Computed values

Task: estimate the r2SCAN meta-GGA result for interstitial F in amorphous InGaZnO4 (cooled at 3 K/ps) (charge -1, as a fluoride ion, with F bonded to In at 2.12 Å, In at 2.22 Å) (remark: a learned potential made the glass).
Answer: ω$_{max}$ of the defect (harmonic, host fixed) 402 1/cm and Bader charge q$_{Bader}$ of that F -0.80 e

Q: What does r2SCAN meta-GGA give for a substitutional fluorine impurity (F_O) in an amorphous oxide of In and Ga in the atomic ratio 3:1 (charge -1, as a fluoride ion, with two electrons trapped near it, with F bonded to Ga at 2.03 Å, In at 2.16 Å, In at 2.56 Å) (remark: a learned potential made the glass; in a larger cell the conduction band may take its electrons)?
A: The ω$_{max}$ of the defect (harmonic, host fixed) is 364 1/cm and the Bader charge q$_{Bader}$ of that F is -0.80 e.

Q: What does r2SCAN meta-GGA give for O at an interstitial site in amorphous In-Ga oxide (In:Ga = 1:5 at. ratio) (charge -2, as an oxide ion, with O bonded to Ga at 1.86 Å, Ga at 1.92 Å, Ga at 2.02 Å) (remark: a learned potential made the glass)?
A: The ω$_{max}$ of the defect (harmonic, host fixed) is 606 1/cm and the Bader charge q$_{Bader}$ of that O is -1.32 e.

Q: What does r2SCAN meta-GGA give for interstitial O in amorphous In-Ga-Zn oxide (In:Ga:Zn = 2:1:2) (charge -2, as an oxide ion, with O bonded to Zn at 1.96 Å, In at 2.11 Å, In at 2.19 Å, Zn at 2.49 Å) (remark: a learned potential made the glass)?
A: The ω$_{max}$ of the defect (harmonic, host fixed) is 544 1/cm and the Bader charge q$_{Bader}$ of that O is -1.30 e.

Task: estimate the r2SCAN meta-GGA result for a substitutional fluorine impurity (F_O) in an amorphous oxide of Ga and Zn in the atomic ratio 1:2 (charge -1, as a fluoride ion, with two electrons trapped near it, with F bonded to Zn at 2.01 Å, Zn at 2.31 Å, Zn at 2.34 Å, Zn at 2.39 Å, Zn at 2.45 Å) (remark: a learned potential made the glass; the ion has left its site, so it's more like an interstitial near a neutral vacancy).
Answer: ω$_{max}$ of the defect (harmonic, host fixed) 367 1/cm and Bader charge q$_{Bader}$ of that F -0.81 e

Q: What does r2SCAN meta-GGA give for a substitutional nitrogen impurity (N_O) in amorphous In-Ga-Zn-O of composition In:Ga:Zn = 1:1:2 (charge -1, as a nitride ion, with N bonded to Zn at 1.92 Å, Zn at 1.94 Å, Zn at 2.08 Å, In at 2.12 Å) (remark: a learned potential made the glass)?
A: The ω$_{max}$ of the defect (harmonic, host fixed) is 567 1/cm and the Bader charge q$_{Bader}$ of that N is -1.47 e.

Q: What does r2SCAN meta-GGA give for F on O's site in amorphous In-Zn oxide (In:Zn = 2:1) (charge +1, as a fluoride ion, with F bonded to In at 2.21 Å, In at 2.29 Å, In at 2.34 Å) (remark: a learned potential made the glass)?
A: The ω$_{max}$ of the defect (harmonic, host fixed) is 352 1/cm and the Bader charge q$_{Bader}$ of that F is -0.81 e.

Q: What does r2SCAN meta-GGA give for one added water molecule (whole or as two hydroxyls) in amorphous In-Zn oxide (In:Zn = 1:1) (charge 0, as two hydroxyls, with O bonded to Zn at 1.96 Å, In at 2.11 Å, and O bonded to In at 2.22 Å, In at 2.23 Å, In at 2.55 Å) (remark: a learned potential made the glass)?
A: The ω$_{max}$ of the defect (harmonic, host fixed) is 3574 1/cm and the Bader charge averaged over those O atoms is -1.27 e.

Task: estimate the r2SCAN meta-GGA result for interstitial chlorine in amorphous indium gallium zinc oxide (In:Ga:Zn = 5:1:6) (charge -1, as a chloride ion, with Cl bonded to Ga at 2.56 Å, Zn at 2.61 Å, Zn at 2.75 Å, In at 2.87 Å, In at 2.97 Å) (remark: a learned potential made the glass).
Answer: ω$_{max}$ of the defect (harmonic, host fixed) 244 1/cm and Bader charge q$_{Bader}$ of that Cl -0.70 e

Q: What does r2SCAN meta-GGA give for F on O's site in amorphous In-Ga-Zn oxide (In:Ga:Zn = 1:1:4) (charge -1, as a fluoride ion, with two electrons trapped near it, with F bonded to Zn at 1.99 Å, Zn at 2.01 Å, Ga at 2.23 Å) (remark: a learned potential made the glass; in a larger cell the conduction band may take its electrons)?
A: The ω$_{max}$ of the defect (harmonic, host fixed) is 375 1/cm and the Bader charge q$_{Bader}$ of that F is -0.79 e.

Task: estimate the r2SCAN meta-GGA result for a single N-for-O substitution in amorphous-phase In$_{2}$O$_{3}$ (charge -1, as a nitride ion, with N bonded to In at 2.05 Å, In at 2.11 Å, In at 2.13 Å) (remark: a learned potential made the glass; in a larger cell the conduction band may take its electrons).
Answer: ω$_{max}$ of the defect (harmonic, host fixed) 611 1/cm and Bader charge q$_{Bader}$ of that N -1.44 e

Task: estimate the r2SCAN meta-GGA result for interstitial fluorine in amorphous indium gallium zinc oxide (In:Ga:Zn = 1:3:2) (fluoride-type F with nearest neighbors Ga and Zn at 1.87 and 2.27 Å, defect in the -1 state) (remark: a learned potential made the glass).
Answer: ω$_{max}$ of the defect (harmonic, host fixed) 442 1/cm and Bader charge q$_{Bader}$ of that F -0.79 e

Q: What does r2SCAN meta-GGA give for one added water molecule (whole or as two hydroxyls) in amorphous Ga-Zn oxide (Ga:Zn = 1:1) (charge 0, as two hydroxyls, with O bonded to Ga at 1.88 Å, Ga at 1.98 Å, and O bonded to Ga at 2.00 Å, Ga at 2.14 Å, Ga at 2.20 Å) (remark: a learned potential made the glass)?
A: The ω$_{max}$ of the defect (harmonic, host fixed) is 3764 1/cm and the Bader charge averaged over those O atoms is -1.29 e.

Task: estimate the r2SCAN meta-GGA result for a substitutional chlorine impurity (Cl_O) in an amorphous oxide of Ga and Zn in the atomic ratio 2:1 (charge +1, as a chloride ion, with Cl bonded to Ga at 2.27 Å, Zn at 2.64 Å, Ga at 2.65 Å, Zn at 2.70 Å) (remark: a learned potential made the glass).
Answer: ω$_{max}$ of the defect (harmonic, host fixed) 288 1/cm and Bader charge q$_{Bader}$ of that Cl -0.64 e

Q: What does r2SCAN meta-GGA give for a substitutional fluorine impurity (F_O) in an amorphous oxide of In and Zn in the atomic ratio 1:3 (charge -1, as a fluoride ion, with two electrons trapped near it, with F bonded to Zn at 2.05 Å, In at 2.18 Å, Zn at 2.28 Å, Zn at 2.32 Å) (remark: a learned potential made the glass; in a larger cell the conduction band may take its electrons)?
A: The ω$_{max}$ of the defect (harmonic, host fixed) is 342 1/cm and the Bader charge q$_{Bader}$ of that F is -0.80 e.

Task: estimate the r2SCAN meta-GGA result for a substitutional chlorine impurity (Cl_O) in amorphous In-Ga-Zn-O of composition In:Ga:Zn = 2:2:1 (charge +1, as a chloride ion, with Cl bonded to Ga at 2.23 Å, In at 2.61 Å, Ga at 2.68 Å) (remark: a learned potential made the glass).
Answer: ω$_{max}$ of the defect (harmonic, host fixed) 323 1/cm and Bader charge q$_{Bader}$ of that Cl -0.64 e

Task: estimate the r2SCAN meta-GGA result for interstitial Cl in amorphous In-Ga oxide (In:Ga = 1:2) (charge -1, as a chloride ion, with Cl bonded to In at 2.53 Å, In at 2.53 Å, In at 2.71 Å) (remark: a learned potential made the glass).
Answer: ω$_{max}$ of the defect (harmonic, host fixed) 286 1/cm and Bader charge q$_{Bader}$ of that Cl -0.64 e

Q: What does r2SCAN meta-GGA give for a single F-for-O substitution in amorphous-phase Ga$_{2}$O$_{3}$ (charge -1, as a fluoride ion, with two electrons trapped near it, with F bonded to Ga at 1.88 Å, Ga at 2.21 Å, Ga at 2.29 Å) (remark: a learned potential made the glass; the ion has left its site, so it's more like an interstitial near a neutral vacancy)?
A: The ω$_{max}$ of the defect (harmonic, host fixed) is 487 1/cm and the Bader charge q$_{Bader}$ of that F is -0.82 e.

Q: What does r2SCAN meta-GGA give for F on O's site in amorphous In-Ga-Zn oxide (In:Ga:Zn = 1:3:6) (charge -1, as a fluoride ion, with two electrons trapped near it, with F bonded to Ga at 1.88 Å, Zn at 2.14 Å, Zn at 2.15 Å) (remark: a learned potential made the glass; in a larger cell the conduction band may take its electrons)?
A: The ω$_{max}$ of the defect (harmonic, host fixed) is 498 1/cm and the Bader charge q$_{Bader}$ of that F is -0.80 e.

Task: estimate the r2SCAN meta-GGA result for a substitutional fluorine impurity (F_O) in amorphous In-Ga-Zn-O of composition In:Ga:Zn = 3:1:2 (charge -1, as a fluoride ion, with two electrons trapped near it, with F bonded to Zn at 2.03 Å, Ga at 2.29 Å, In at 2.29 Å, In at 2.33 Å) (remark: a learned potential made the glass; in a larger cell the conduction band may take its electrons).
Answer: ω$_{max}$ of the defect (harmonic, host fixed) 338 1/cm and Bader charge q$_{Bader}$ of that F -0.81 e

Q: What does r2SCAN meta-GGA give for a substitutional fluorine impurity (F_O) in an amorphous oxide of In and Ga in the atomic ratio 2:1 (fluorine incorporated as fluoride, binding gallium at 2.10 Å and two indium atoms at 2.17 and 2.21 Å, defect charge +1) (remark: a learned potential made the glass)?
A: The ω$_{max}$ of the defect (harmonic, host fixed) is 393 1/cm and the Bader charge q$_{Bader}$ of that F is -0.81 e.

Q: What does r2SCAN meta-GGA give for interstitial fluorine in amorphous indium gallium zinc oxide (In:Ga:Zn = 1:2:1) (fluorine incorporated as fluoride, binding indium at 2.12 Å and two zinc atoms at 2.14 and 2.31 Å, defect charge -1) (remark: a learned potential made the glass)?
A: The ω$_{max}$ of the defect (harmonic, host fixed) is 386 1/cm and the Bader charge q$_{Bader}$ of that F is -0.80 e.

Task: estimate the r2SCAN meta-GGA result for a substitutional chlorine impurity (Cl_O) in amorphous In-Ga-Zn-O of composition In:Ga:Zn = 2:3:1 (charge -1, as a chloride ion, with two electrons trapped near it, with Cl bonded to Ga at 2.52 Å, In at 2.65 Å, In at 2.83 Å) (remark: a learned potential made the glass; in a larger cell the conduction band may take its electrons).
Answer: ω$_{max}$ of the defect (harmonic, host fixed) 232 1/cm and Bader charge q$_{Bader}$ of that Cl -0.69 e

Q: What does r2SCAN meta-GGA give for interstitial fluorine in amorphous indium gallium zinc oxide (In:Ga:Zn = 4:2:3) (charge -1, as a fluoride ion, with F bonded to Zn at 2.01 Å, In at 2.35 Å, Zn at 2.46 Å) (remark: a learned potential made the glass)?
A: The ω$_{max}$ of the defect (harmonic, host fixed) is 346 1/cm and the Bader charge q$_{Bader}$ of that F is -0.81 e.